Relaxed structures from a DFT study of Co on W's site beside O on Se's site in free-standing monolayer 2H-WSe2

They can include metastable forms and reference structures, such as a clean host or a free molecule. Learned potentials proposed many of the starting structures, and made any amorphous part.

A slab (CoOSe71W35, charge +2, net moment 1 μB), relaxed in r2SCAN+rVV10:
108
Lattice="19.7951 0 0 -9.8975 17.143 0 0 0 19" pbc="T T F"
Se 0 1.875 7.744
Se 3.254 1.921 7.894
Se 6.584 1.915 7.915
Se 9.898 1.913 7.921
Se 13.211 1.915 7.915
Se 16.541 1.922 7.893
Se -1.66 4.782 7.86
Se 1.661 4.782 7.86
Se 4.953 4.759 7.904
Se 8.248 4.757 7.925
Se 11.547 4.757 7.925
Se 14.842 4.76 7.904
Se -3.305 7.622 7.9
Se 0 7.639 7.88
Se 3.305 7.622 7.9
Se 6.6 7.609 7.914
Se 9.898 7.606 7.921
Se 13.195 7.609 7.914
Se -4.95 10.469 7.908
Se -1.651 10.483 7.901
Se 1.651 10.483 7.901
Se 4.95 10.469 7.908
Se 8.247 10.458 7.906
Se 11.549 10.458 7.906
Se -6.575 13.31 7.872
Se -3.293 13.334 7.904
Se 0 13.342 7.906
Se 3.293 13.334 7.903
Se 6.575 13.31 7.872
Se 9.898 13.314 7.867
Se -8.263 16.175 7.895
Se -4.935 16.185 7.875
Se -1.649 16.203 7.914
Se 1.649 16.203 7.914
Se 4.935 16.186 7.875
Se 8.263 16.175 7.894
Co 9.897 17.08 9.387
W -1.517 2.878 9.504
W 1.517 2.879 9.505
W 0 5.718 9.53
W -8.228 14.256 9.527
W 8.228 14.256 9.526
W -6.589 17.135 9.533
W 6.59 17.135 9.532
W 6.579 0.007 9.572
W 9.898 0.011 9.584
W 13.216 0.007 9.571
W 4.908 2.858 9.571
W 8.238 2.853 9.59
W 11.557 2.853 9.589
W 14.887 2.858 9.571
W 3.297 5.705 9.559
W 6.591 5.708 9.585
W 9.898 5.708 9.593
W 13.205 5.708 9.585
W 16.498 5.705 9.558
W -1.648 8.572 9.562
W 1.648 8.572 9.561
W 4.95 8.564 9.577
W 8.245 8.565 9.583
W 11.55 8.565 9.583
W 14.845 8.564 9.577
W -3.301 11.43 9.571
W 0 11.433 9.57
W 3.301 11.43 9.57
W 6.606 11.431 9.568
W 9.898 11.428 9.562
W 13.189 11.431 9.568
W -4.959 14.291 9.558
W -1.651 14.293 9.574
W 1.651 14.293 9.574
W 4.959 14.291 9.557
O 0 2.102 10.532
Se -8.353 16.272 11.081
Se 8.352 16.272 11.081
Se 3.172 1.907 11.193
Se 6.561 1.907 11.243
Se 13.234 1.906 11.243
Se 16.623 1.907 11.192
Se -1.613 4.742 11.208
Se 1.614 4.742 11.209
Se 4.925 4.754 11.243
Se 14.87 4.754 11.242
Se -3.288 7.609 11.233
Se 0 7.609 11.22
Se 3.288 7.609 11.233
Se -4.952 10.477 11.237
Se -1.649 10.475 11.234
Se 1.65 10.475 11.234
Se 4.952 10.477 11.236
Se 8.251 10.479 11.239
Se 11.544 10.479 11.239
Se -6.603 13.347 11.232
Se -3.307 13.339 11.232
Se 0 13.338 11.239
Se 3.307 13.339 11.232
Se 6.603 13.347 11.231
Se 9.897 13.355 11.204
Se -4.973 16.191 11.231
Se -1.661 16.198 11.241
Se 1.661 16.198 11.24
Se 4.973 16.191 11.23
Se 9.898 1.906 11.256
Se 8.24 4.757 11.256
Se 11.555 4.757 11.256
Se 6.593 7.614 11.252
Se 9.898 7.617 11.254
Se 13.203 7.614 11.252

A slab (CoOSe71W35, net moment 1 μB), relaxed in r2SCAN+rVV10:
108
Lattice="19.7951 0 0 -9.8975 17.143 0 0 0 19" pbc="T T F"
Se -8.149 16.093 7.737
Se -6.544 13.275 7.827
Se 6.582 13.315 7.842
Se 9.898 13.291 7.815
Se 8.241 16.171 7.802
Se 3.192 1.933 7.93
Se 6.56 1.917 7.912
Se 9.889 1.915 7.917
Se 13.21 1.925 7.916
Se 16.538 1.964 7.91
Se 1.632 4.75 7.91
Se -1.651 4.763 7.908
Se 4.929 4.75 7.914
Se 8.234 4.753 7.921
Se 11.543 4.757 7.92
Se 14.844 4.769 7.914
Se -3.295 7.614 7.899
Se 0 7.628 7.894
Se 3.293 7.612 7.903
Se 6.588 7.601 7.905
Se 9.891 7.6 7.904
Se 13.198 7.604 7.905
Se 11.555 10.445 7.871
Se -4.932 10.453 7.883
Se -1.64 10.477 7.891
Se 1.653 10.48 7.891
Se 4.945 10.467 7.888
Se 8.239 10.451 7.876
Se -3.273 13.326 7.875
Se 0.01 13.342 7.891
Se 3.299 13.34 7.885
Se -4.917 16.184 7.855
Se -1.643 16.203 7.9
Se 1.653 16.208 7.901
Se 4.942 16.203 7.854
Se -0.028 1.705 7.951
Co 10.007 16.718 9.22
W -8.207 14.249 9.449
W 16.479 0.035 9.509
W -6.59 11.412 9.532
W -3.294 11.428 9.549
W 6.603 11.435 9.537
W 9.902 11.418 9.517
W -4.942 14.272 9.52
W 4.97 14.298 9.528
W 8.247 14.287 9.466
W -6.602 17.101 9.496
W 6.584 0.002 9.556
W 9.899 0.007 9.572
W 13.217 0.005 9.559
W 8.224 2.849 9.582
W -1.562 2.899 9.595
W 1.458 2.892 9.605
W 4.893 2.852 9.578
W 11.547 2.856 9.584
W 14.872 2.873 9.581
W -3.301 5.723 9.576
W -0.004 5.736 9.571
W 3.288 5.71 9.575
W 6.579 5.705 9.58
W 9.889 5.707 9.581
W 13.196 5.712 9.582
W -4.945 8.567 9.564
W -1.648 8.578 9.562
W 1.647 8.58 9.563
W 4.945 8.57 9.564
W 8.241 8.563 9.561
W 11.545 8.564 9.56
W 0.007 11.437 9.556
W 3.306 11.435 9.552
W -1.644 14.289 9.554
W 1.657 14.297 9.556
O -0.029 2.27 10.688
Se -8.337 16.223 11.01
Se 8.413 16.328 10.98
Se 9.908 13.359 11.137
Se 3.157 1.873 11.2
Se 6.55 1.894 11.236
Se 9.888 1.903 11.244
Se 13.218 1.902 11.237
Se 16.577 1.907 11.225
Se 4.921 4.748 11.245
Se 8.232 4.756 11.245
Se 11.543 4.76 11.248
Se 14.853 4.769 11.249
Se -3.296 7.63 11.235
Se -0.001 7.64 11.233
Se 3.293 7.625 11.231
Se 6.591 7.621 11.234
Se 9.892 7.623 11.232
Se 13.195 7.626 11.234
Se -4.948 10.481 11.215
Se -1.647 10.488 11.221
Se 1.658 10.49 11.222
Se 4.96 10.491 11.215
Se 8.255 10.49 11.202
Se 11.543 10.486 11.203
Se -6.605 13.335 11.177
Se -3.304 13.336 11.207
Se 0.008 13.342 11.221
Se 3.324 13.348 11.206
Se 6.638 13.369 11.183
Se -4.975 16.172 11.191
Se -1.66 16.191 11.224
Se 1.666 16.197 11.226
Se 4.991 16.193 11.205
Se -1.639 4.794 11.262
Se 1.619 4.788 11.263

A slab (CoOSe71W35, net moment 3 μB), relaxed in r2SCAN+rVV10:
108
Lattice="19.7951 0 0 -9.8975 17.143 0 0 0 19" pbc="T T F"
Se -0.002 2.014 7.68
Se 3.262 1.908 7.927
Se 16.534 1.907 7.93
Se -1.673 4.809 7.893
Se 1.672 4.808 7.893
Se 0 7.655 7.93
Se 9.897 13.307 7.948
Se -8.27 16.174 7.94
Se -4.938 16.183 7.944
Se 4.94 16.183 7.946
Se 8.271 16.175 7.942
Se 6.587 1.908 7.969
Se 9.898 1.908 7.985
Se 13.209 1.908 7.971
Se 4.954 4.761 7.956
Se 8.249 4.758 7.987
Se 11.547 4.757 7.988
Se 14.841 4.76 7.958
Se -3.308 7.633 7.957
Se 3.308 7.633 7.957
Se 6.601 7.614 7.983
Se 9.898 7.61 7.99
Se 13.194 7.614 7.982
Se -4.95 10.474 7.975
Se -1.652 10.49 7.966
Se 1.653 10.49 7.967
Se 4.951 10.474 7.976
Se 8.246 10.462 7.982
Se 11.549 10.462 7.982
Se -6.591 13.316 7.957
Se -3.297 13.334 7.971
Se 0.001 13.341 7.973
Se 3.298 13.334 7.973
Se 6.591 13.317 7.959
Se -1.648 16.195 7.976
Se 1.649 16.195 7.977
Co 0 0.227 9.476
W -1.521 2.881 9.5
W 1.52 2.88 9.499
W 6.585 0.003 9.629
W 9.898 0.004 9.645
W 13.21 0.003 9.631
W 4.907 2.855 9.613
W 8.236 2.851 9.647
W 11.56 2.851 9.648
W 14.888 2.855 9.616
W -3.297 5.714 9.607
W 0 5.727 9.562
W 3.297 5.714 9.606
W 6.588 5.706 9.643
W 13.207 5.707 9.643
W -4.946 8.569 9.64
W -1.648 8.574 9.618
W 1.648 8.574 9.618
W 4.946 8.569 9.641
W -6.596 11.426 9.64
W -3.301 11.43 9.637
W 0 11.434 9.635
W 3.302 11.43 9.638
W 6.596 11.426 9.642
W 9.898 11.423 9.64
W -4.955 14.291 9.625
W -1.651 14.289 9.639
W 1.652 14.289 9.64
W 4.955 14.291 9.627
W 8.258 14.258 9.609
W 11.538 14.258 9.607
W -6.621 17.114 9.581
W 6.621 17.114 9.586
W 9.898 5.707 9.656
W 8.246 8.563 9.653
W 11.549 8.563 9.652
O -0.002 2.079 10.523
Se 3.153 1.906 11.213
Se 16.642 1.906 11.216
Se -1.608 4.727 11.23
Se 1.609 4.726 11.229
Se -8.332 16.262 11.184
Se 8.333 16.261 11.188
Se 6.551 1.905 11.293
Se 9.897 1.905 11.311
Se 13.243 1.906 11.295
Se 4.916 4.745 11.288
Se 14.878 4.747 11.29
Se 8.236 4.753 11.313
Se 11.559 4.754 11.314
Se -3.284 7.606 11.289
Se 0 7.601 11.267
Se 3.284 7.605 11.289
Se 6.588 7.61 11.311
Se 9.898 7.613 11.32
Se 13.207 7.61 11.311
Se -4.946 10.475 11.306
Se -1.648 10.472 11.295
Se 1.648 10.471 11.295
Se 4.946 10.474 11.307
Se 8.246 10.476 11.31
Se 11.55 10.476 11.31
Se -6.607 13.347 11.294
Se -3.308 13.34 11.298
Se 0 13.336 11.304
Se 3.308 13.34 11.299
Se 6.608 13.346 11.296
Se 9.899 13.342 11.292
Se -4.98 16.203 11.28
Se -1.662 16.197 11.301
Se 1.661 16.197 11.302
Se 4.979 16.203 11.282

A slab (CoOSe71W35, net moment 1 μB), relaxed in r2SCAN+rVV10:
108
Lattice="19.7951 0 0 -9.8975 17.143 0 0 0 19" pbc="T T F"
Se 0.001 2.066 7.67
Se 3.251 1.911 7.923
Se 16.546 1.91 7.924
Se -1.673 4.83 7.896
Se 1.674 4.83 7.896
Se 0 7.671 7.932
Se 9.897 13.24 7.942
Se -4.98 16.182 7.943
Se 4.98 16.181 7.942
Se 6.575 1.905 7.973
Se 9.898 1.904 7.982
Se 13.22 1.905 7.971
Se 8.246 4.749 7.988
Se 11.55 4.749 7.987
Se 4.949 4.761 7.958
Se 14.847 4.761 7.957
Se -3.307 7.642 7.96
Se 3.308 7.642 7.96
Se 6.597 7.605 7.986
Se 9.898 7.596 7.992
Se 13.198 7.606 7.985
Se 8.242 10.439 7.99
Se 11.553 10.44 7.99
Se -4.957 10.477 7.979
Se -1.655 10.501 7.969
Se 1.655 10.5 7.969
Se 4.957 10.477 7.979
Se -6.614 13.32 7.955
Se -3.313 13.341 7.978
Se 3.313 13.341 7.977
Se 6.614 13.319 7.955
Se 0 13.35 7.973
Se -8.386 16.183 8.018
Se -1.662 16.199 7.978
Se 1.662 16.199 7.978
Se 8.386 16.181 8.016
Co 0.003 0.298 9.478
W -1.516 2.898 9.5
W 1.518 2.898 9.5
W 6.556 0 9.629
W 9.898 0.003 9.642
W 13.239 0 9.628
W 8.233 2.843 9.646
W 11.563 2.843 9.645
W 4.894 2.856 9.615
W 14.901 2.856 9.613
W -3.298 5.724 9.61
W 0 5.747 9.566
W 3.299 5.724 9.611
W 6.584 5.697 9.645
W 13.212 5.697 9.644
W -4.946 8.571 9.644
W -1.648 8.585 9.622
W 1.648 8.585 9.622
W 4.947 8.571 9.644
W -6.599 11.428 9.647
W -3.309 11.434 9.64
W 0 11.445 9.635
W 3.309 11.434 9.64
W 6.599 11.428 9.647
W 8.302 14.19 9.622
W 11.494 14.19 9.623
W -4.982 14.296 9.629
W -1.657 14.294 9.638
W 1.657 14.294 9.638
W 4.982 14.295 9.629
W -6.65 17.131 9.582
W 6.65 17.129 9.582
W 9.898 5.695 9.656
W 8.245 8.543 9.657
W 11.551 8.543 9.657
W 9.898 11.388 9.651
O 0 2.118 10.538
Se -8.435 16.273 11.126
Se 8.433 16.273 11.128
Se 3.14 1.911 11.219
Se 16.656 1.91 11.218
Se -1.608 4.742 11.233
Se 1.609 4.742 11.233
Se 6.542 1.902 11.291
Se 9.898 1.899 11.309
Se 13.255 1.902 11.29
Se 4.912 4.744 11.292
Se 8.235 4.743 11.313
Se 11.562 4.743 11.312
Se 14.884 4.744 11.291
Se -3.283 7.614 11.293
Se 0 7.616 11.273
Se 3.284 7.615 11.293
Se 6.583 7.599 11.315
Se 9.898 7.595 11.324
Se 13.213 7.599 11.314
Se 8.238 10.45 11.316
Se 11.558 10.45 11.316
Se -4.949 10.477 11.311
Se -1.649 10.484 11.297
Se 1.65 10.484 11.297
Se 4.95 10.477 11.311
Se -6.62 13.345 11.312
Se -3.32 13.349 11.295
Se 0 13.347 11.303
Se 3.32 13.349 11.295
Se 6.621 13.345 11.312
Se 9.898 13.274 11.33
Se -5.02 16.206 11.284
Se -1.674 16.202 11.296
Se 1.674 16.202 11.295
Se 5.02 16.205 11.283

A slab (CoOSe71W35, net moment 1 μB), relaxed in r2SCAN+rVV10:
108
Lattice="19.7951 0 0 -9.8975 17.143 0 0 0 19" pbc="T T F"
Se -0.037 2.06 7.531
Se 16.458 1.94 7.79
Se -1.695 4.849 7.783
Se 1.674 4.787 7.843
Se 8.26 16.19 7.822
Se 9.87 1.908 7.943
Se 13.172 1.914 7.897
Se 4.943 4.727 7.937
Se 11.521 4.766 7.933
Se 14.811 4.788 7.875
Se 3.311 7.622 7.913
Se 6.597 7.607 7.948
Se 13.178 7.631 7.933
Se -3.319 7.655 7.889
Se 0.003 7.663 7.864
Se -4.954 10.489 7.943
Se -1.652 10.5 7.918
Se 1.66 10.492 7.913
Se 4.964 10.475 7.933
Se -0.001 13.344 7.929
Se 3.306 13.337 7.915
Se 6.613 13.325 7.893
Se 1.639 16.199 7.918
Se 4.927 16.187 7.85
Se 3.239 1.826 7.97
Se 6.558 1.893 7.967
Se 8.229 4.751 7.956
Se 9.887 7.617 7.955
Se 8.262 10.473 7.956
Se 11.549 10.477 7.965
Se -6.598 13.348 7.996
Se -3.307 13.343 7.962
Se 9.955 13.337 7.978
Se -4.983 16.177 8.003
Se -1.662 16.193 7.953
Se -8.419 16.261 8.21
Co 19.429 0.452 9.163
W -1.582 2.897 9.355
W 1.473 2.851 9.444
W 16.512 0.015 9.454
W 14.863 2.874 9.519
W -0.02 5.725 9.483
W 16.486 5.724 9.522
W 9.902 0.003 9.603
W 13.218 0.008 9.556
W 4.883 2.84 9.62
W 8.222 2.849 9.621
W 11.543 2.857 9.59
W 3.287 5.701 9.565
W 6.574 5.7 9.614
W 9.884 5.709 9.615
W 13.191 5.714 9.581
W -4.948 8.569 9.589
W -1.648 8.573 9.555
W 1.647 8.572 9.563
W 4.943 8.568 9.599
W 8.238 8.566 9.619
W 11.542 8.566 9.619
W -6.587 11.415 9.633
W -3.291 11.423 9.607
W 0.01 11.432 9.585
W 3.309 11.434 9.584
W 6.606 11.444 9.597
W 9.902 11.426 9.635
W -1.638 14.285 9.613
W 1.661 14.295 9.583
W 4.975 14.311 9.554
W 8.259 14.267 9.56
W -3.301 17.137 9.633
W -8.21 14.238 9.731
W -4.936 14.273 9.662
W -6.608 17.077 9.731
O -0.059 2.006 10.362
Se 8.513 16.373 10.941
Se 16.621 1.922 11.102
Se -1.63 4.704 11.132
Se 3.104 1.92 11.239
Se 13.245 1.913 11.217
Se 1.567 4.708 11.16
Se 14.872 4.75 11.209
Se -3.281 7.594 11.223
Se -0.006 7.588 11.2
Se 3.272 7.601 11.241
Se -1.63 10.456 11.247
Se 1.658 10.469 11.242
Se 3.329 13.355 11.233
Se 6.608 13.382 11.245
Se 1.687 16.203 11.244
Se 5.029 16.235 11.193
Se 6.551 1.907 11.287
Se 9.902 1.906 11.269
Se 4.897 4.75 11.267
Se 8.229 4.755 11.281
Se 11.555 4.754 11.261
Se 6.577 7.611 11.276
Se 9.89 7.61 11.283
Se 13.207 7.603 11.262
Se -4.926 10.448 11.277
Se 4.949 10.485 11.257
Se 8.232 10.476 11.281
Se 11.55 10.461 11.295
Se -6.545 13.274 11.349
Se -3.263 13.312 11.293
Se 0.028 13.331 11.259
Se 9.867 13.34 11.307
Se -4.895 16.172 11.337
Se -1.627 16.189 11.281
Se -8.103 16.089 11.469

A slab (CoOSe71W35, net moment 5 μB), relaxed in r2SCAN+rVV10:
108
Lattice="19.7951 0 0 -9.8975 17.143 0 0 0 19" pbc="T T F"
Se -0.032 1.99 7.686
Se 3.244 1.893 7.943
Se 16.494 1.928 7.916
Se -1.68 4.809 7.888
Se 1.661 4.79 7.897
Se -0.002 7.649 7.93
Se -6.568 13.301 7.942
Se 6.596 13.328 7.942
Se -8.226 16.146 7.945
Se -4.92 16.174 7.944
Se 4.94 16.192 7.931
Se 8.281 16.207 7.949
Se 6.579 1.904 7.97
Se 9.889 1.91 7.978
Se 13.195 1.914 7.968
Se 4.944 4.754 7.954
Se 8.241 4.757 7.982
Se 11.538 4.761 7.981
Se 14.829 4.774 7.952
Se -3.308 7.632 7.954
Se 3.304 7.626 7.955
Se 6.595 7.611 7.975
Se 9.892 7.613 7.985
Se 13.191 7.618 7.977
Se -4.945 10.47 7.973
Se -1.646 10.486 7.961
Se 1.654 10.487 7.96
Se 4.953 10.476 7.972
Se 8.248 10.467 7.977
Se 11.549 10.464 7.977
Se -3.289 13.329 7.971
Se 0.006 13.339 7.967
Se 3.305 13.339 7.97
Se 9.9 13.323 7.966
Se -1.641 16.193 7.971
Se 1.649 16.198 7.969
Co 0.092 0.2 9.48
W -1.579 2.887 9.499
W 1.478 2.865 9.508
W 9.9 0.005 9.639
W 13.209 0.001 9.624
W 16.48 0.019 9.578
W 4.901 2.852 9.615
W 8.229 2.851 9.643
W 11.546 2.855 9.642
W 14.869 2.872 9.612
W -3.302 5.718 9.605
W -0.007 5.723 9.564
W 3.289 5.706 9.606
W 6.581 5.704 9.638
W 9.89 5.71 9.649
W 13.196 5.713 9.639
W -4.946 8.567 9.637
W -1.648 8.574 9.616
W 1.647 8.573 9.615
W 4.944 8.567 9.634
W 8.238 8.565 9.645
W 11.547 8.566 9.647
W -6.592 11.424 9.639
W -3.292 11.423 9.635
W 0.005 11.432 9.629
W 3.301 11.43 9.631
W 6.601 11.439 9.634
W 9.9 11.421 9.637
W -8.2 14.23 9.616
W -4.949 14.282 9.627
W -1.642 14.287 9.635
W 1.653 14.293 9.632
W 4.972 14.301 9.619
W 8.231 14.268 9.61
W -6.593 17.088 9.592
W -3.303 17.139 9.63
O -0.023 2.058 10.516
Se 3.144 1.895 11.211
Se 16.602 1.921 11.223
Se -1.62 4.728 11.236
Se 1.598 4.717 11.233
Se -8.287 16.222 11.207
Se 8.347 16.289 11.17
Se 6.548 1.903 11.292
Se 9.89 1.906 11.307
Se 13.228 1.909 11.288
Se 4.91 4.743 11.288
Se 8.23 4.754 11.307
Se 11.548 4.757 11.308
Se 14.865 4.76 11.288
Se -3.285 7.606 11.287
Se -0.001 7.6 11.265
Se 3.282 7.603 11.284
Se 6.583 7.609 11.306
Se 9.891 7.616 11.312
Se 13.202 7.614 11.308
Se -4.94 10.469 11.302
Se -1.64 10.469 11.293
Se 1.651 10.471 11.291
Se 4.949 10.478 11.296
Se 8.244 10.478 11.304
Se 11.549 10.475 11.308
Se -6.579 13.325 11.314
Se -3.295 13.333 11.295
Se 0.008 13.334 11.299
Se 3.315 13.345 11.287
Se 6.605 13.354 11.302
Se 9.896 13.351 11.278
Se -4.955 16.191 11.29
Se -1.65 16.193 11.3
Se 1.663 16.198 11.297
Se 4.982 16.211 11.282

A slab (CoOSe71W35, charge +1), relaxed in r2SCAN+rVV10:
108
Lattice="19.7951 0 0 -9.8975 17.143 0 0 0 19" pbc="T T F"
Se -6.57 13.296 7.817
Se 6.569 13.296 7.817
Se 9.898 13.278 7.792
Se -8.219 16.133 7.758
Se 8.219 16.132 7.757
Se -4.939 16.195 7.838
Se 4.939 16.195 7.839
Se -0.001 1.756 7.909
Se 3.213 1.942 7.905
Se 6.569 1.921 7.893
Se 9.898 1.915 7.896
Se 13.226 1.921 7.893
Se 16.581 1.942 7.904
Se -1.645 4.77 7.883
Se 1.645 4.769 7.883
Se 4.94 4.755 7.894
Se 8.243 4.753 7.9
Se 11.552 4.753 7.9
Se 14.856 4.755 7.895
Se -3.298 7.616 7.88
Se 0 7.634 7.872
Se 3.298 7.616 7.88
Se 6.594 7.6 7.883
Se 9.898 7.596 7.884
Se 13.201 7.6 7.884
Se 8.24 10.443 7.854
Se 11.555 10.443 7.855
Se -4.942 10.461 7.865
Se -1.649 10.482 7.869
Se 1.648 10.482 7.869
Se 4.942 10.461 7.865
Se -3.29 13.335 7.859
Se 0 13.345 7.869
Se 3.29 13.335 7.858
Se -1.651 16.208 7.88
Se 1.651 16.207 7.88
Co 9.896 16.807 9.192
W 8.244 14.262 9.441
W 11.551 14.262 9.441
W 6.575 0.008 9.537
W 13.22 0.008 9.537
W 0 5.739 9.547
W -4.949 8.568 9.544
W -1.65 8.582 9.541
W 1.65 8.582 9.541
W 4.948 8.568 9.544
W 8.246 8.559 9.542
W 11.549 8.559 9.542
W -3.303 11.434 9.53
W 0 11.439 9.535
W 3.303 11.434 9.529
W 6.601 11.422 9.516
W 9.897 11.412 9.501
W 13.194 11.422 9.516
W -4.96 14.286 9.506
W -1.653 14.294 9.534
W 1.653 14.294 9.534
W 4.96 14.286 9.505
W -6.614 17.125 9.487
W 6.615 17.125 9.487
W 9.898 0.009 9.551
W -1.507 2.917 9.58
W 1.505 2.917 9.581
W 4.902 2.857 9.562
W 8.234 2.85 9.563
W 11.561 2.85 9.563
W 14.893 2.856 9.562
W -3.295 5.717 9.555
W 3.296 5.717 9.554
W 6.588 5.707 9.561
W 9.898 5.704 9.562
W 13.207 5.707 9.561
O 0 2.306 10.679
Se -8.386 16.274 10.984
Se 8.386 16.272 10.984
Se 9.897 13.347 11.127
Se 3.173 1.892 11.194
Se 6.56 1.898 11.219
Se 9.897 1.902 11.225
Se 13.234 1.898 11.22
Se 16.622 1.891 11.194
Se -1.629 4.803 11.243
Se 1.63 4.804 11.243
Se 4.931 4.756 11.228
Se 8.241 4.755 11.228
Se 11.554 4.755 11.228
Se 14.865 4.756 11.228
Se -3.296 7.631 11.213
Se 0 7.645 11.211
Se 3.296 7.631 11.213
Se 6.596 7.62 11.217
Se 9.897 7.618 11.215
Se 13.199 7.62 11.217
Se -4.956 10.486 11.196
Se -1.653 10.492 11.201
Se 1.653 10.492 11.201
Se 4.956 10.486 11.196
Se 8.253 10.481 11.186
Se 11.542 10.481 11.186
Se -3.315 13.344 11.188
Se 0 13.344 11.2
Se 3.315 13.343 11.188
Se -6.626 13.351 11.161
Se 6.625 13.351 11.161
Se -4.987 16.183 11.178
Se -1.665 16.195 11.204
Se 1.665 16.195 11.204
Se 4.988 16.183 11.177

A slab (CoOSe71W35, charge +1, net moment 2 μB), relaxed in r2SCAN+rVV10:
108
Lattice="19.7951 0 0 -9.8975 17.143 0 0 0 19" pbc="T T F"
Se 0 2.01 7.688
Se 3.255 1.913 7.922
Se 16.54 1.913 7.923
Se -1.67 4.812 7.892
Se 1.671 4.812 7.892
Se 0 7.657 7.926
Se -6.597 13.319 7.943
Se 6.597 13.319 7.944
Se 9.897 13.283 7.942
Se -4.958 16.182 7.934
Se 4.959 16.182 7.935
Se 6.581 1.908 7.964
Se 9.898 1.908 7.974
Se 13.214 1.908 7.964
Se 4.952 4.761 7.95
Se 8.248 4.754 7.978
Se 11.548 4.754 7.978
Se 14.843 4.761 7.95
Se -3.307 7.634 7.952
Se 3.307 7.634 7.952
Se 6.6 7.609 7.973
Se 9.898 7.603 7.98
Se 13.196 7.609 7.973
Se -4.955 10.475 7.969
Se -1.654 10.493 7.959
Se 1.654 10.493 7.96
Se 4.955 10.475 7.969
Se 8.245 10.452 7.975
Se 11.55 10.452 7.974
Se -3.303 13.338 7.966
Se 0 13.346 7.964
Se 3.303 13.338 7.966
Se -8.33 16.187 7.985
Se -1.655 16.2 7.969
Se 1.656 16.2 7.969
Se 8.33 16.186 7.986
Co 0 0.134 9.489
W -1.517 2.882 9.502
W 1.517 2.882 9.502
W 6.568 0.004 9.623
W 9.898 0.007 9.635
W 13.227 0.004 9.623
W 8.235 2.849 9.639
W 11.56 2.849 9.639
W 4.901 2.856 9.61
W 14.894 2.856 9.611
W -3.298 5.714 9.604
W 0 5.732 9.562
W 3.298 5.714 9.604
W 6.588 5.703 9.636
W 9.898 5.702 9.646
W 13.208 5.703 9.636
W -4.948 8.568 9.634
W -1.648 8.577 9.614
W 1.648 8.577 9.614
W 4.948 8.568 9.634
W 8.246 8.555 9.644
W 11.55 8.555 9.644
W -3.305 11.432 9.63
W 0 11.439 9.627
W 3.306 11.432 9.63
W 6.603 11.429 9.635
W 9.898 11.408 9.636
W 13.192 11.429 9.634
W 8.262 14.228 9.61
W 11.533 14.228 9.61
W -4.969 14.294 9.62
W -1.654 14.294 9.63
W 1.654 14.293 9.63
W 4.969 14.293 9.621
W -6.624 17.131 9.581
W 6.624 17.13 9.582
O 0 2.07 10.518
Se -8.386 16.273 11.144
Se 8.385 16.274 11.146
Se 3.152 1.911 11.219
Se 16.644 1.911 11.219
Se -1.608 4.732 11.231
Se 1.609 4.731 11.231
Se 6.55 1.905 11.287
Se 9.898 1.904 11.304
Se 13.245 1.905 11.288
Se 4.917 4.747 11.286
Se 8.237 4.75 11.306
Se 11.559 4.75 11.306
Se 14.878 4.747 11.286
Se -3.285 7.609 11.284
Se 0 7.608 11.266
Se 3.285 7.609 11.284
Se 6.588 7.605 11.305
Se 9.898 7.605 11.312
Se 13.208 7.605 11.305
Se -4.95 10.476 11.299
Se -1.649 10.477 11.289
Se 1.649 10.477 11.289
Se 4.95 10.475 11.299
Se 8.244 10.463 11.305
Se 11.552 10.463 11.305
Se -6.607 13.345 11.301
Se -3.311 13.344 11.289
Se 0 13.342 11.295
Se 3.311 13.343 11.29
Se 6.607 13.345 11.302
Se 9.898 13.315 11.298
Se -4.996 16.201 11.28
Se -1.667 16.201 11.291
Se 1.667 16.201 11.291
Se 4.996 16.201 11.281
